Simulation summary

GGA-PBEsol gives polar o-Hf0.5Zr0.5O2 with 12.5% of the cations replaced by Y and 3.12% of the O sites left vacant as compensation ((111) layer strained biaxially by +2%, random alloy modelled by a single Hf14Zr14Y4O62 SQS, no domain walls, long axis as 1 and polarization direction as 3, fluorite taken as the nonpolar reference) (remark: not checked against measurements; the polar phase is strongly distorted) an e33 piezoelectric coefficient of -0.32 C m⁻², an e31 piezoelectric coefficient of -0.95 C m⁻², an e32 piezoelectric coefficient of -1.37 C m⁻², an e15 piezoelectric coefficient of 0.10 C m⁻² and an e24 piezoelectric coefficient of 0.95 C m⁻².

GGA-PBEsol predicts that polar o-HfO2 with 9.38% of the cations replaced by Zn and 4.69% of the O sites left vacant as compensation (no applied stress, random alloy modelled by one Hf29Zn3O61 SQS, single-domain, axis convention: 1 the longest axis, 3 parallel to P on the fluorite-referenced branch) (remark: not checked against measurements) has an e33 piezoelectric coefficient of -0.93 C m⁻², an e31 piezoelectric coefficient of -0.34 C m⁻², an e32 piezoelectric coefficient of -0.95 C m⁻², an e15 piezoelectric coefficient of 0.16 C m⁻² and an e24 piezoelectric coefficient of 0.78 C m⁻².

GGA-PBEsol predicts that GaN (wurtzite), O content 12.5% of anion sites, compensating cation vacancies 4.17% of cation sites (relaxed lattice, Ga46N42O6 simulation cell, single ferroelectric domain) (remark: not checked against measurements) has an e33 piezoelectric coefficient of 0.77 C m⁻², an e31 piezoelectric coefficient of -0.43 C m⁻², an e15 piezoelectric coefficient of -0.30 C m⁻² and a piezoelectric stress constant e31,f of a clamped thin film of -0.62 C m⁻².

r²SCAN gives polar orthorhombic Hf0.5Zr0.5O2 (space group Pca2_1) with 6.25% of the cations replaced by Ta and 3.12% of the anions replaced by N (no applied stress, random alloy modelled by one Hf15Zr15Ta2O62N2 SQS, single-domain, axis convention: 1 the longest axis, 3 parallel to P on the fluorite-referenced branch) (remark: not checked against measurements) an e33 piezoelectric coefficient of -1.31 C m⁻², an e31 piezoelectric coefficient of -2.10 C m⁻², an e32 piezoelectric coefficient of -1.71 C m⁻², an e15 piezoelectric coefficient of -0.38 C m⁻² and an e24 piezoelectric coefficient of 0.70 C m⁻².

HSE gives Sc-substituted wurtzite GaN (8.33% cation-site substitution) (unstressed single-domain crystal, disorder represented by a single Ga44Sc4N48 quasirandom cell) (remark: not checked against measurements) an e33 piezoelectric coefficient of 0.96 C m⁻², an e31 piezoelectric coefficient of -0.45 C m⁻², an e15 piezoelectric coefficient of -0.28 C m⁻² and a piezoelectric stress constant e31,f of a clamped thin film of -0.74 C m⁻².

HSE predicts that Gd/Ta co-substituted Pca2₁ HfO2 (Gd on 6.25% of cation sites, Ta on 6.25% of cation sites) (no applied stress, random alloy modelled by one Hf28Gd2Ta2O64 SQS, single-domain, axis convention: 1 the longest axis, 3 parallel to P on the fluorite-referenced branch) (remark: not checked against measurements) has an e33 piezoelectric coefficient of -1.36 C m⁻², an e31 piezoelectric coefficient of -2.01 C m⁻², an e32 piezoelectric coefficient of -1.45 C m⁻², an e15 piezoelectric coefficient of -0.31 C m⁻² and an e24 piezoelectric coefficient of 0.58 C m⁻².

r²SCAN predicts that Ga/Ta co-substituted Pca2₁ ZrO2 (Ga on 3.12% of cation sites, Ta on 3.12% of cation sites) (no applied stress, random alloy modelled by one Zr30GaTaO64 SQS, single-domain, axis convention: 1 the longest axis, 3 parallel to P on the fluorite-referenced branch) (remark: not checked against measurements) has an e33 piezoelectric coefficient of -1.64 C m⁻², an e31 piezoelectric coefficient of -2.43 C m⁻², an e32 piezoelectric coefficient of -2.09 C m⁻², an e15 piezoelectric coefficient of -0.38 C m⁻² and an e24 piezoelectric coefficient of 0.79 C m⁻².

r²SCAN gives B-substituted wurtzite GaN (8.33% cation-site substitution) ((0001) film, -3% biaxial strain, one Ga44B4N48 SQS, single-domain) (remark: not checked against measurements; functionals disagree widely) an e33 piezoelectric coefficient of -0.08 C m⁻².

GGA-PBEsol gives La-substituted wurtzite Al0.83Sc0.17N (12.5% cation-site substitution) (unstressed single-domain crystal, disorder represented by a single Al34Sc8La6N48 quasirandom cell) (remark: not checked against measurements) an e33 piezoelectric coefficient of 2.19 C m⁻², an e31 piezoelectric coefficient of -0.69 C m⁻², an e15 piezoelectric coefficient of -0.50 C m⁻² and a piezoelectric stress constant e31,f of a clamped thin film of -1.83 C m⁻².

DFT-LDA gives polar o-Hf0.5Zr0.5O2 with 6.25% of the cations replaced by Dy and 1.56% of the O sites left vacant as compensation (no applied stress, random alloy modelled by one Hf15Zr15Dy2O63 SQS, single-domain, axis convention: 1 the longest axis, 3 parallel to P on the fluorite-referenced branch) (remark: not checked against measurements) an e33 piezoelectric coefficient of -1.54 C m⁻², an e31 piezoelectric coefficient of -0.92 C m⁻², an e32 piezoelectric coefficient of -1.48 C m⁻², an e15 piezoelectric coefficient of -0.10 C m⁻² and an e24 piezoelectric coefficient of 0.72 C m⁻².

GGA-PBEsol gives w-Zn0.67Mg0.33O containing uncompensated V_O at 4.17% of the O sites (unstressed single-domain crystal, disorder represented by a single Zn32Mg16O46 quasirandom cell) (remark: not checked against measurements) an e33 piezoelectric coefficient of 1.35 C m⁻², an e31 piezoelectric coefficient of -0.56 C m⁻², an e15 piezoelectric coefficient of -0.39 C m⁻² and a piezoelectric stress constant e31,f of a clamped thin film of -1.29 C m⁻².

r²SCAN gives polar o-ZrO2 with 6.25% of the cations replaced by Sc and 1.56% of the O sites left vacant as compensation ((001) layer strained biaxially by +2%, random alloy modelled by a single Zr30Sc2O63 SQS, no domain walls, long axis as 1 and polarization direction as 3, fluorite taken as the nonpolar reference) (remark: not checked against measurements) an e33 piezoelectric coefficient of -1.95 C m⁻², an e31 piezoelectric coefficient of -3.13 C m⁻², an e32 piezoelectric coefficient of -2.08 C m⁻², an e15 piezoelectric coefficient of -0.57 C m⁻² and an e24 piezoelectric coefficient of 0.51 C m⁻².

r2SCAN+rVV10 gives hexagonal wurtzite Al0.75Sc0.25N with a cation-site Si fraction of 2.08% and an anion-site C fraction of 2.08% (unstressed single-domain crystal, disorder represented by a single Al35Sc12SiCN47 quasirandom cell) (remark: not checked against measurements) an e33 piezoelectric coefficient of 2.32 C m⁻², an e31 piezoelectric coefficient of -0.74 C m⁻², an e15 piezoelectric coefficient of -0.26 C m⁻² and a piezoelectric stress constant e31,f of a clamped thin film of -1.96 C m⁻².

GGA-PBEsol gives wurtzite GaN with Li on 8.33% of the cation sites and P on 8.33% of the cation sites (stress-free, one quasi-random Ga40Li4P4N48 cell, single domain) (remark: not checked against measurements; functionals disagree widely) an e33 piezoelectric coefficient of 0.45 C m⁻².

r²SCAN gives wurtzite AlN with Lu on 16.7% of the cation sites ((0001) film at 0% biaxial strain, one quasi-random Al40Lu8N48 cell, single domain) (remark: not checked against measurements) an e33 piezoelectric coefficient of 1.80 C m⁻², an e31 piezoelectric coefficient of -0.67 C m⁻², an e15 piezoelectric coefficient of -0.30 C m⁻² and a piezoelectric stress constant e31,f of a clamped thin film of -1.41 C m⁻².

r2SCAN+rVV10 gives wurtzite-type GaN with magnesium substituted on 16.7% and titanium on 16.7% of the cation sites (unstressed single-domain crystal, disorder represented by a single Ga32Mg8Ti8N48 quasirandom cell) (remark: not checked against measurements) an e33 piezoelectric coefficient of 1.15 C m⁻², an e31 piezoelectric coefficient of -0.44 C m⁻², an e15 piezoelectric coefficient of -0.24 C m⁻² and a piezoelectric stress constant e31,f of a clamped thin film of -0.88 C m⁻².

GGA-PBEsol predicts that Yb-substituted wurtzite AlN (25% cation-site substitution) (unstressed single-domain crystal, disorder represented by a single Al36Yb12N48 quasirandom cell) (remark: not checked against measurements) has an e33 piezoelectric coefficient of 2.11 C m⁻², an e31 piezoelectric coefficient of -0.75 C m⁻², an e15 piezoelectric coefficient of -0.35 C m⁻² and a piezoelectric stress constant e31,f of a clamped thin film of -1.83 C m⁻².

r2SCAN+rVV10 predicts that Lu-substituted wurtzite GaN (8.33% cation-site substitution) ((0001) film, +2% biaxial strain, one Ga44Lu4N48 SQS, single-domain) (remark: not checked against measurements) has an e33 piezoelectric coefficient of 1.39 C m⁻², an e31 piezoelectric coefficient of -0.33 C m⁻², an e15 piezoelectric coefficient of -0.19 C m⁻² and a piezoelectric stress constant e31,f of a clamped thin film of -0.78 C m⁻².

DFT-LDA gives wurtzite AlN with Mg on 12.5% of the cation sites and Hf on 12.5% of the cation sites, with the dopants filling whole columns along c (stress-free, Al36Mg6Hf6N48 cell, single domain) (remark: not checked against measurements) an e33 piezoelectric coefficient of 2.22 C m⁻², an e31 piezoelectric coefficient of -0.78 C m⁻², an e15 piezoelectric coefficient of -0.31 C m⁻² and a piezoelectric stress constant e31,f of a clamped thin film of -1.76 C m⁻².

DFT-LDA predicts that Y-substituted wurtzite Al0.75Sc0.25N (2.08% cation-site substitution) (unstressed single-domain crystal, disorder represented by a single Al35Sc12YN48 quasirandom cell) (remark: not checked against measurements) has an e33 piezoelectric coefficient of 2.48 C m⁻², an e31 piezoelectric coefficient of -0.78 C m⁻², an e15 piezoelectric coefficient of -0.32 C m⁻² and a piezoelectric stress constant e31,f of a clamped thin film of -2.25 C m⁻².

DFT-LDA predicts that vacancy-compensated Be-doped wurtzite GaN (Be on 12.5% of cation sites, vacancies on 4.17% of N sites) (unstressed single-domain crystal, disorder represented by a single Ga42Be6N46 quasirandom cell) (remark: not checked against measurements) has an e33 piezoelectric coefficient of 0.77 C m⁻², an e31 piezoelectric coefficient of -0.45 C m⁻², an e15 piezoelectric coefficient of -0.29 C m⁻² and a piezoelectric stress constant e31,f of a clamped thin film of -0.64 C m⁻².

HSE predicts that Mg-substituted wurtzite ZnO (41.7% cation-site substitution) (unstressed single-domain crystal, disorder represented by a single Zn28Mg20O48 quasirandom cell) (remark: not checked against measurements) has an e33 piezoelectric coefficient of 1.36 C m⁻², an e31 piezoelectric coefficient of -0.59 C m⁻², an e15 piezoelectric coefficient of -0.42 C m⁻² and a piezoelectric stress constant e31,f of a clamped thin film of -1.30 C m⁻².

HSE predicts that Gd-substituted wurtzite Al0.83Sc0.17N (16.7% cation-site substitution) (unstressed single-domain crystal, disorder represented by a single Al32Sc8Gd8N48 quasirandom cell) (remark: not checked against measurements) has an e33 piezoelectric coefficient of 2.08 C m⁻², an e31 piezoelectric coefficient of -0.67 C m⁻², an e15 piezoelectric coefficient of -0.34 C m⁻² and a piezoelectric stress constant e31,f of a clamped thin film of -1.79 C m⁻².

GGA-PBEsol predicts that polar o-Hf0.5Zr0.5O2 with 12.5% of the cations replaced by Gd and 3.12% of the O sites left vacant as compensation ((111) layer strained biaxially by 0%, random alloy modelled by a single Hf14Zr14Gd4O62 SQS, no domain walls, long axis as 1 and polarization direction as 3, fluorite taken as the nonpolar reference) (remark: not checked against measurements) has an e33 piezoelectric coefficient of -0.63 C m⁻², an e31 piezoelectric coefficient of -0.01 C m⁻², an e32 piezoelectric coefficient of -0.98 C m⁻², an e15 piezoelectric coefficient of 0.23 C m⁻² and an e24 piezoelectric coefficient of 0.77 C m⁻².

r2SCAN+rVV10 gives polar orthorhombic (Pca21) HfO2 with uncompensated vacancies on 3.12% of the O sites ((111) film at +2% biaxial strain, Hf32O62 cell, single domain, axis 1 the long one and 3 along the polarization as counted from fluorite) (remark: not checked against measurements) an e33 piezoelectric coefficient of -1.60 C m⁻², an e31 piezoelectric coefficient of -2.16 C m⁻², an e32 piezoelectric coefficient of -1.57 C m⁻², an e15 piezoelectric coefficient of -0.35 C m⁻² and an e24 piezoelectric coefficient of 0.64 C m⁻².

GGA-PBEsol gives wurtzite-type ZnO with lithium substituted on 25% and boron on 25% of the cation sites (unstressed single-domain crystal, disorder represented by a single Zn24Li12B12O48 quasirandom cell) (remark: not checked against measurements) an e33 piezoelectric coefficient of 0.83 C m⁻², an e31 piezoelectric coefficient of -0.71 C m⁻², an e15 piezoelectric coefficient of -0.34 C m⁻² and a piezoelectric stress constant e31,f of a clamped thin film of -1.11 C m⁻².

r2SCAN+rVV10 predicts that wurtzite-type AlN with indium substituted on 4.17% and gadolinium on 4.17% of the cation sites (unstressed single-domain crystal, disorder represented by a single Al44In2Gd2N48 quasirandom cell) (remark: not checked against measurements) has an e33 piezoelectric coefficient of 1.52 C m⁻², an e31 piezoelectric coefficient of -0.61 C m⁻², an e15 piezoelectric coefficient of -0.35 C m⁻² and a piezoelectric stress constant e31,f of a clamped thin film of -1.08 C m⁻².

HSE predicts that polar orthorhombic ZrO2 (space group Pca2_1) with 6.25% of the cations replaced by La and 3.12% of the anions replaced by H (no applied stress, random alloy modelled by one Zr30La2O62H2 SQS, single-domain, axis convention: 1 the longest axis, 3 parallel to P on the fluorite-referenced branch) (remark: not checked against measurements) has an e33 piezoelectric coefficient of -1.40 C m⁻², an e31 piezoelectric coefficient of -2.03 C m⁻², an e32 piezoelectric coefficient of -1.70 C m⁻², an e15 piezoelectric coefficient of -0.36 C m⁻² and an e24 piezoelectric coefficient of 0.55 C m⁻².

DFT-LDA gives wurtzite GaN with Sr on 4.17% of the cation sites and Zr on 4.17% of the cation sites (stress-free, one quasi-random Ga44Sr2Zr2N48 cell, single domain) (remark: not checked against measurements) an e33 piezoelectric coefficient of 1.03 C m⁻², an e31 piezoelectric coefficient of -0.48 C m⁻², an e15 piezoelectric coefficient of -0.34 C m⁻² and a piezoelectric stress constant e31,f of a clamped thin film of -0.81 C m⁻².

r2SCAN+rVV10 gives polar o-HfO2 with 3.12% of the cations replaced by Mg and 1.56% of the O sites left vacant as compensation ((111) layer strained biaxially by +1%, random alloy modelled by a single Hf31MgO63 SQS, no domain walls, long axis as 1 and polarization direction as 3, fluorite taken as the nonpolar reference) (remark: not checked against measurements) an e33 piezoelectric coefficient of -1.21 C m⁻², an e31 piezoelectric coefficient of -1.77 C m⁻², an e32 piezoelectric coefficient of -1.44 C m⁻², an e15 piezoelectric coefficient of -0.29 C m⁻² and an e24 piezoelectric coefficient of 0.60 C m⁻².

DFT-LDA predicts that polar o-HfO2 with 3.12% of the cations replaced by Ba and 1.56% of the O sites left vacant as compensation ((001) layer strained biaxially by +2%, random alloy modelled by a single Hf31BaO63 SQS, no domain walls, long axis as 1 and polarization direction as 3, fluorite taken as the nonpolar reference) (remark: not checked against measurements) has an e33 piezoelectric coefficient of -2.03 C m⁻², an e31 piezoelectric coefficient of -2.33 C m⁻², an e32 piezoelectric coefficient of -1.81 C m⁻², an e15 piezoelectric coefficient of -0.47 C m⁻² and an e24 piezoelectric coefficient of 0.45 C m⁻².

r2SCAN+rVV10 predicts that Lu/Ta co-substituted Pca2₁ Hf0.5Zr0.5O2 (Lu on 3.12% of cation sites, Ta on 3.12% of cation sites) (no applied stress, random alloy modelled by one Hf15Zr15LuTaO64 SQS, single-domain, axis convention: 1 the longest axis, 3 parallel to P on the fluorite-referenced branch) (remark: not checked against measurements) has an e33 piezoelectric coefficient of -1.52 C m⁻², an e31 piezoelectric coefficient of -1.70 C m⁻², an e32 piezoelectric coefficient of -1.64 C m⁻², an e15 piezoelectric coefficient of -0.25 C m⁻² and an e24 piezoelectric coefficient of 0.68 C m⁻².